- Ba-Mg-Au-Al compound BaMgAu2Al (space group #119): r2SCAN meta-GGA N(EF) with SOC 0.45 per eV per atom
- Mg-Au compound Mg2Au (space group #189): r2SCAN meta-GGA N(EF) with SOC 0.27 per eV per atom
- Ta-Mn-Pd compound TaMn2Pd9 (space group #123): r2SCAN meta-GGA N(EF) with SOC 0.51 per eV per atom
- YNiIr2B (yttrium nickel iridium boride) (space group #123): r2SCAN meta-GGA N(EF) with SOC 0.15 per eV per atom, cohesive energy including spin-orbit coupling 6.15 eV/atom
- Ta-Nb-Ir compound Ta2NbIr (space group #40): r2SCAN meta-GGA N(EF) with SOC 0.37 per eV per atom, cohesive energy including spin-orbit coupling 7.49 eV/atom
- Ho-Rh-Sn compound Ho2Rh3Sn5 (space group #36): r2SCAN meta-GGA N(EF) with SOC 0.39 per eV per atom
- Sr4YbF10 (strontium ytterbium fluoride) (space group #139): r2SCAN meta-GGA N(EF) with SOC 0.53 per eV per atom
- CaMg9Pt2 (space group I41/amd): r2SCAN meta-GGA N(EF) with SOC 0.57 per eV per atom, cohesive energy including spin-orbit coupling 2.69 eV/atom
- Ca2Ir4AlSi3 (calcium iridium aluminum silicide) (space group #115): r2SCAN meta-GGA N(EF) with SOC 0.37 per eV per atom, cohesive energy including spin-orbit coupling 5.69 eV/atom
- Ta-Nb-Rh compound Ta2NbRh (space group #40): r2SCAN meta-GGA N(EF) with SOC 0.43 per eV per atom, cohesive energy including spin-orbit coupling 7.01 eV/atom
- La-Cu-Au compound La4Cu3Au (space group #25): r2SCAN meta-GGA N(EF) with SOC 0.74 per eV per atom
- Sc-Pt-In compound Sc2PtIn8 (space group #123): r2SCAN meta-GGA N(EF) with SOC 0.39 per eV per atom